Compound & Space group & System & experiment & Theory & Remark & Result \\
\hline
bilayer of WSSe (Se-W-S from the bottom) on WSSe (S-W-Se from the bottom) sliding from AbA BcB to AbA CaC stacking & - & vertical pressure P$_{z}$ = 1 GPa, site labels in bottom-up order, uppercase anions & - & rev-vdW-DF2 & not checked against measurements; sensitive to the choice of valence shells & sliding energy barrier 20.45 meV per unit cell; interlayer slip barrier per unit interface area 2.259 meV/Å²; interlayer shear strength 610 MPa \\
polar orthorhombic (Pca21) Hf0.5Zr0.5O2 with Sc on 6.25% of the cation sites and P on 6.25% of the cation sites & - & stress-free, one quasi-random Hf14Zr14Sc2P2O64 cell & - & DFT-LDA & not checked against measurements & calculated band gap (counting any defect levels) 3.70 eV \\
aqueous cleavage of the Ge-Si bond of Ge(OH)-Si at a corner of a ten-atom cage cut from silicon and capped with H, as on a (111) face, with Si elsewhere (a cluster model of SiGe) by HF & - & direct reaction in 1 M etchant without forming an adduct, 3 extra explicit solvent waters & - & ωB97M-V/C-PCM//B3LYP-D4 & this method missed its lab check; ωB97M-V's barriers for Ge and SiGe are far above those from measured etch rates & overall free-energy barrier ΔG‡ (25 °C, largest climb from the reactants or any earlier minimum) 160.2 kJ mol⁻¹; log10 of the Eyring rate constant per bond (s⁻¹) at 25 °C and 1 M etchant -15.3 \\
α-Al$_{2}$O$_{3}$ & - & F-on-O substitution adjacent to a Ge-on-Al substitution, charge -1, spin 1/2, about C1 symmetry, nucleus: Ge with 2 O at 1.94 to 1.95 Å, part of the defect and with the most spin & - & DD-PBE0 on HSE06 geometries & this charge is never the stable one; the isotropic part lacks core polarization & isotropic component of the germanium-73 hyperfine tensor -3.06 MHz; anisotropic ⁷³Ge hyperfine coupling constant b (A∥ = a + 2b) -45.4 MHz \\
TiAl & P4/mmm & L10 structure, under a constant hydrostatic tension of 2 GPa, in tension along [001], other stresses relaxed, stress and strain counted from the hydrostatic state & - & r²SCAN & past the first instability in r2SCAN & relative change in volume ΔV/V$_{0}$ under 35% tensile strain 21.5 %; relative change in volume ΔV/V$_{0}$ under 37.5% tensile strain 23.5 %; relative change in volume ΔV/V$_{0}$ under 40% tensile strain 25.5 %; relative change in volume ΔV/V$_{0}$ under 42.5% tensile strain 27.5 % \\
formation of Al(CH$_{3}$CH(CH$_{2}$)CH$_{3}$)2* and Cl* from Al(CH$_{3}$CH(CH$_{2}$)CH$_{3}$)2Cl* on the Ni$_{2}$Al$_{3}$(10$\bar{1}$1) slab terminated by Al atoms & - & - & - & RPBE//rev-vdW-DF2 & this method puts whole depositions too far uphill & reaction energy E$_{rxn}$, non-interacting separate adsorbates -0.34 eV \\
gaseous CoH(CO)4 & - & name: tetracarbonylhydridocobalt & - & binary-encounter-Bethe (BEB) theory on G0W0 levels//ωB97X-D3(BJ) & not checked against measurements & Maxwellian electron-impact ionization rate coefficient at T$_{e}$ = 2 eV 3e-16 m³/s; Maxwellian electron-impact ionization rate coefficient at T$_{e}$ = 3 eV 2.2e-15 m³/s; Maxwellian electron-impact ionization rate coefficient at T$_{e}$ = 5 eV 1.5e-14 m³/s; Maxwellian electron-impact ionization rate coefficient at T$_{e}$ = 10 eV 8.5e-14 m³/s \\
4H-SiC & P63mc & P on Si's site next to Sc on Si's site, 4H polytype, charge 0, on the Si site with 4 C at 1.88 to 1.89 Å, atom: C with 1 P at 1.75 Å, 2 Si at 1.86 to 1.87 Å and 1 Sc at 2.14 Å, 1.7 Å from the defect & - & r2SCAN ΔSCF & such values missed their lab check & carbon 1s core-electron binding energy minus its value at the same site in the defect-free lattice -0.24 eV; C 1s core-level binding energy shift relative to the average over C sites in the perfect crystal -0.27 eV; C 1s initial-state CLS vs. the equivalent site in defect-free bulk -0.20 eV; core-hole screening component of the carbon 1s XPS chemical shift vs. the same crystallographic site in the defect-free crystal -0.04 eV \\
β-Si3N4(0001) with 6.0 NH2 and 6.0 NH per nm² & - & band of the Si-N stretch of NH2 bonded to Si (mixed with the motion of the slab's own bonds; one mode per cell) at the reacting site after the step N-HfCl3* + N2H4 → N-HfCl2(NHNH2)* + HCl (earlier: HfCl4 binds at N-H and loses Cl as HCl), 1.5 nm² cell & - & rev-vdW-DF2 & not checked against measurements; the product may have lower forms & infrared intensity per cell for polarization perpendicular to the surface 11 km/mol \\
amorphous Al3O3N & - & one N2 molecule, at one cell's lowest site, centred 2.08 Å from the nearest atom of the undisturbed glass, closest contact N to O 2.34 Å, at rest & - & r2SCAN+rVV10 & a learned potential made the glass; for the intact gas, which may also react with the glass & highest harmonic frequency from the guest-only partial Hessian 2400 1/cm; harmonic wavenumber ν̃ of the 2nd highest guest mode in a rigid glass matrix 370 1/cm; 3rd highest harmonic frequency of the guest (host atoms fixed) 320 1/cm; 4th highest harmonic normal-mode frequency of the gas species with the glass network fixed 200 1/cm; 5th highest harmonic normal-mode frequency of the gas species with the glass network fixed 170 1/cm; 6th highest harmonic normal-mode frequency of the gas species with the glass network fixed 130 1/cm \\
encounter complex of the gas-phase protolysis CoCl$_{2}$ + CH$_{3}$CH(CH$_{3}$)OH → Co(CH$_{3}$CH(CH$_{3}$)O)Cl + HCl & - & spin multiplicity 4 & - & ωB97X-D3(BJ) & - & molar entropy at 298 K and 1 bar referenced to the isolated reactants -140.7 J/(mol K); sum of Hirshfeld atomic charges Σq over the fragment from reactant 1 -0.25 e; fragment spin population of reactant 1 2.94 \\
hydroxylated monoclinic ZrO2(-111), with 4.5 bridging OH per nm² & - & surface O atom (bonded to H and Zr; accepting an H bond from N, accepting an H bond from O; 0.4 Å above the adsorbate-free surface's top heavy atom) beside intact adsorbed NH3, coverage 0.75 per nm² & - & r2SCAN on r2SCAN+rVV10 geometries & a bond of the surface opens & ground-state Bader charge of O -1.29 e; Bader charge of O with the core hole (hole charge included) -0.84 e \\
W2C & P-31m & interstitial Ga & - & r²SCAN & - & q$_{Bader}$(Ga) 0.01 e; local magnetic moment on Ga 0 Bohr magnetons; trace of the relaxation volume tensor 13.1 Å^3; shortest Ga-C interatomic distance 2.28 Å; shortest Ga-W interatomic distance 2.45 Å \\
initially clean MgO(100) in which O is replaced by 2 F, 11.4 per square nanometre & - & recoil ejection of MgF4 from the surface, recoil of 23.88 eV along the outward normal given to the entire MgF$_{4}$ group with the ligands it shares with neighbours, 1 Mg–F and 7 F–Mg surface bonds, Mg 0.45 Å beneath the top atom, cell area 1.41 nm², 0 K, one trajectory & - & r2SCAN molecular dynamics & the fragment may still share charge with the slab where its flight was stopped & out-of-plane translational kinetic energy of the MgF$_{4}$ group at time 7.95 fs 21.70 eV; out-of-plane translational kinetic energy of the MgF$_{4}$ group at time 15.8 fs 18.40 eV; out-of-plane translational kinetic energy of the MgF$_{4}$ group at time 24.54 fs 15.28 eV; out-of-plane translational kinetic energy of the MgF$_{4}$ group at time 34.27 fs 12.62 eV; out-of-plane translational kinetic energy of the MgF$_{4}$ group at time 44.66 fs 10.44 eV; out-of-plane translational kinetic energy of the MgF$_{4}$ group at time 57.92 fs 8.36 eV \\
reaction Rh(Me-amd)(CO)2* → Rh(CO)2* + Me-amd* on Rh(111) precovered with 5.7 NH per nm² & - & 1.57 nm² cell, Me-amd: N,N'-dimethylacetamidinate & - & harmonic transition-state theory on r2SCAN+rVV10//rev-vdW-DF2 & the same calculation in rev-vdW-DF2 missed its lab check on clean surfaces' barriers; the barrier may be too high, as the path starts above the reactants' lowest state; the slab's lower magnetic state isn't used; may be too fast, as any rise to the separated fragments isn't counted & log10 of the forward rate constant in s⁻¹ at 200 °C 8.1; log10 of the forward rate constant in s⁻¹ at 300 °C 8.8; log10 of the forward rate constant in s⁻¹ at 400 °C 9.2; log10 of the unblocked reaction probability per gas-surface encounter at 300 °C (no blocking by the layer) 0.0 \\
BH$_{2}$OC(CH$_{3}$)(CHC(CH$_{3}$)(O))(a) → BHOC(CH$_{3}$)(CHC(CH$_{3}$)(O))(a) + H(a) on iridium(111) & - & - & - & harmonic transition-state theory on optB88-vdW//rev-vdW-DF2 & the same calculation in rev-vdW-DF2 missed its lab check on barriers; a lower, chelated state may have been missed; the barrier may be far too high, as the path may not begin at the reactant's lowest pose; an earlier saddle may be higher & log10 of the forward rate constant in s⁻¹ at 200 °C 10.0; log10 of the forward rate constant in s⁻¹ at 300 °C 10.5; log10 of the forward rate constant in s⁻¹ at 400 °C 10.9 \\
amorphous oxide of Ga and Zn in the atomic ratio 1:1 & - & Zn atom (bonded to 4 O; 3.63 Å from the defect) at an O vacancy holding one H (charge -1; as H on metal; the missing O was bonded to 2 Ga and 1 Zn; nearest metals Ga at 1.8 Å, Ga at 1.8 Å, Zn at 2.4 Å, Zn at 3.0 Å and Zn at 3.3 Å) & - & r²SCAN & such values missed their lab check; a learned potential made the glass; metals trap two of the electrons & ⁶⁷Zn quadrupolar coupling constant C_Q 34.9 MHz; η (EFG) 0.55 \\
AuAl$_{2}$ & No. 225 & Nb diffusion by exchange with a vacancy, on the Al sublattice, in a pair with one Al vacancy & - & r²SCAN & - & q$_{Bader}$(Nb) at the transition state 1.09 e; magnetic moment of Nb at the transition state 0.59 Bohr magnetons; relaxation volume ΔV$_{rel}$ at the transition state 1.6 Å^3; shortest Nb-Au interatomic distance at the saddle point 2.61 Å; shortest Nb-Al interatomic distance at the saddle point 2.83 Å \\
bare α-quartz SiO2(0001), closed by siloxane bridges & - & band of the antisymmetric C-H stretch of CH3 bonded to N (the higher in wavenumber of 2 such; one mode per cell) at the reacting site after the step SiMe3(NMe2) → SiMe3* + NMe2*, 1.4 nm² cell & - & GGA-PBEsol & such values missed their lab check in r2SCAN+rVV10; the product may have lower forms & wave number (harmonic) 3057 1/cm \\
rearranged form of amorphous InGaZnO4 with OH, then modified (OH replaced by Br: 5.2 per nm²) & - & recoil ejection of GaBr from the surface, kick along the outward normal to the group GaBr as a whole with ligands that it shared with its neighbours, which has 4 Ga-O and 1 Br-In bonds to the surface and whose Ga lies 2.33 Å below the highest atom, 1.16 nm² cell at 0 K & - & r²SCAN & a learned potential made the glass & mean Bader charge on the bonded O neighbors before the kick -1.27 e \\
Cl/Si(100)-(2×1) (1 ML, one Cl per dimer atom) & - & N atom (in C6H18AlN3; bonded to 2 C and Al; one of 2 alike) of reacted Al(NMe2)3 (turned into C6H18AlClN3 (with Cl from the slab, on Si)), surface coverage 0.85 nm⁻² & - & PBEsol ΔSCF on r2SCAN+rVV10 geometries & not checked against measurements; other products may be lower & binding-energy shift of the N 1s photoelectron peak relative to N attached to 2 C and one Al in gaseous tris(dimethylamino)alane -1.13 eV \\
an extra Zn atom in amorphous Ru80P20 & - & relaxed from the largest voids, mean over sites & - & r²SCAN & a learned potential made the glass & q$_{Bader}$(Zn) at the energy minimum 0.40 e; V$_{Bader}$(Zn) at the energy minimum 10.0 Å^3; magnetic moment of Zn at rest (not at a saddle point) 0 Bohr magnetons; d$_{NN}$ of Zn at its relaxed site 2.43 Å \\
gas-phase dissociation AsMe2(OtBu) → AsMe2 + OtBu & - & - & - & ωB97M-V//ωB97X-D3(BJ) & not checked against measurements & bond cleavage energy at 0 K 3.11 eV \\
Cd & P63/mmc & (10-10) surface, 15.4 Å slab, cut between atomic planes 1.71 Å apart, reconstructed in a cell of 2.96 × 11.61 Å & Cd (hcp (A3), P63/mmc): work function 4.04 eV (photoelectric) & r²SCAN & may depend on the slab's thickness & work function 3.93 eV \\
a 4-atom Mn cluster on bare TaC(100) & - & lowest heaped or upright form & - & r2SCAN+rVV10 & - & minimum Mn–Mn distance within the cluster 2.49 Å; distance to the nearest surface C atom 1.91 Å; total Bader charge of the cluster 0.55 e; total Hirshfeld spin moment of the cluster 1.4 Bohr magnetons; cluster–support adhesion energy, E$_{adh}$ (gas-phase cluster fixed in the adsorbed geometry as reference, positive for binding) 6.59 eV \\
Co & No. 225 & atomic C_ads on the (111) face, (1×1) (332) vicinal, B step (close-packed, triangular microfacet), w = 11.3 Å, step-site C with 1 + 2 + 2 Co neighbours (foot + terrace + edge), C spacing along the step 7.3 Å & - & r2SCAN+rVV10 on rescaled PBEsol geometries & not checked against measurements; a single point with large forces left, so relaxing it would change the energy & relative energy ΔE with respect to the most favorable terrace site -0.61 eV \\
wurtzite AlN & No. 186 & Be-on-Al substitution adjacent to a Si-on-Al substitution, charge +1, spin 1/2, about Cs symmetry, nucleus: N with 4 Al at 1.89 Å, 2.89 Å from the atom with the most spin & - & HSE & - & principal component of A(¹⁴N) with the smallest absolute value 1.02 MHz; ¹⁴N principal hyperfine coupling constant (middle by magnitude) 1.06 MHz; ¹⁴N hyperfine A-tensor eigenvalue with the largest absolute value 8.73 MHz; core-polarization contribution to the ¹⁴N isotropic hyperfine coupling constant -2.39 MHz \\
one Mn atom on free-standing pristine monolayer 1H-WSe2, at 4% biaxial tension & - & - & - & r2SCAN+rVV10 & this method missed its lab check & E$_{b}$ at the lowest-energy site, relative to the free atom (positive = bound) 1.42 eV; relative energy of the permeation transition state (reference: isolated atom) -0.18 eV; most favourable site energy per Mn atom relative to bulk Mn 2.04 eV; E$_{TS}$ for penetration vs. bulk Mn 3.27 eV \\
reaction MoO2Br2(g) + 9 SiH2I2(g) → MoSi2(s) + 2 SiI3OH(g) + 4 SiHI3(g) + SiBr2(g) + 6 H2(g) & - & - & - & ωB97M(2) with measured sublimation enthalpies and rev-vdW-DF2's formation energy of the solid & the same calculation in ωB97M-V missed its lab check & reaction enthalpy at 298 K -3.60 eV \\
a-SiO$_{2}$ on monolayer MoS$_{2}$ & - & Si atom (bonded to 4 O at 1.55 to 1.66 Å; 1.6 Å from the defect's centre; 2.4 Å into the amorphous SiO2 from the interface) at an O dangling bond (backed by one Si) (charge -1; 1.5 Å into the amorphous SiO2 from the interface) in a stack & - & r2SCAN ΔSCF on HSE06+D3(BJ) geometries & atoms' shifts narrowly missed their lab check; one small model of the interface; the frozen core made Si's shifts 12% too large in test molecules & Si 2p core-level shift relative to the same atom in the defect-free structure -2.21 eV \\
diffusion of the Ti self-interstitial along the (011) twin boundary in C54 TiSi2 & - & with a the shortest axis and c the longest & - & r²SCAN & not checked against measurements & defect segregation energy, E$_{seg}$, from the TiSi$_{2}$ bulk to the boundary (negative for attraction) -1.36 eV \\
unpassivated Nb(110) surface & - & reaction WCl5 → WCl4* + Cl* (dissociative adsorption), 1.23 nm² surface cell & - & r2SCAN+rVV10 & this method missed its lab check on barriers; other bonds change too & reverse barrier 0.88 eV \\